monoclinic ZrO₂ (space group P2₁/c), complex formed by Al replacing Zr and an interstitial H atom (Al_Zr–Hᵢ), charge +1, spin 1/2, about C1 symmetry, nucleus: O with 3 Zr at 2.05 to 2.17 Å, 2.67 Å from the atom with the most spin | hybrid DFT (HSE06) (remark: a lower, rearranged state exists) | ¹⁷O hyperfine coupling (Axx + Ayy + Azz)/3: -9.33 MHz | uniaxial hyperfine constant b of the oxygen-17 nucleus (A∥ = a + 2b): -10.5 MHz | ¹⁷O CQ: -0.60 MHz | quadrupole asymmetry parameter: 0.86 | net spin within the atom's Voronoi cell: 0.060 electrons | s-orbital spin population in the atom's PAW sphere: 0.002 electrons
HfO2 (space group Pca21), Zr on Hf's site next to interstitial O, charge +1, spin 1/2, about C1 symmetry, nucleus: O with 1 O at 1.31 Å, 1 Zr at 2.16 Å and 2 Hf at 2.19 to 2.84 Å, part of the defect, 1.31 Å from the atom with the most spin | hybrid DFT (HSE06) (remark: this charge is never the stable one; the electron may be partly the host's own) | ¹⁷O hyperfine coupling (Axx + Ayy + Azz)/3: -31.8 MHz | uniaxial hyperfine constant b of the oxygen-17 nucleus (A∥ = a + 2b): -65.4 MHz | ¹⁷O CQ: -14.4 MHz | quadrupole asymmetry parameter: 0.66 | net spin within the atom's Voronoi cell: 0.357 electrons | s-orbital spin population in the atom's PAW sphere: 0.006 electrons
theta-Al₂O₃, complex formed by Mg replacing Al and an Al vacancy defect (MgAl–VAl), charge -1, spin 3/2, on the Al site with 4 O at a mean 1.77 Å and the Al site with 6 O at a mean 1.93 Å, about Cs symmetry, nucleus: O with 3 Al at 1.89 to 1.91 Å and 1 O at 2.17 Å, 5.57 Å from the atom with the most spin | DD-PBE0 on HSE06 geometries (remark: the ground state is unsure) | ¹⁷O hyperfine coupling (Axx + Ayy + Azz)/3: -12.3 MHz | uniaxial hyperfine constant b of the oxygen-17 nucleus (A∥ = a + 2b): -30.5 MHz | ¹⁷O CQ: -8.75 MHz | net spin within the atom's Voronoi cell: 0.554 electrons
HfZrO₄ (space group Pc), complex formed by Sc replacing Hf and W replacing Hf (ScHf–WHf), polar orthorhombic phase, Hf and Zr in alternate (001) planes, charge 0, spin 1/2, about C1 symmetry, nucleus: O with 1 W at 2.06 Å, 2 Zr at 2.17 to 2.30 Å and 1 Hf at 2.28 Å, 2.06 Å from the atom with the most spin | PBEsol on HSE06 geometries | ¹⁷O hyperfine coupling (Axx + Ayy + Azz)/3: 1.31 MHz | uniaxial hyperfine constant b of the oxygen-17 nucleus (A∥ = a + 2b): -4.59 MHz | ¹⁷O CQ: -1.89 MHz | net spin within the atom's Voronoi cell: 0.042 electrons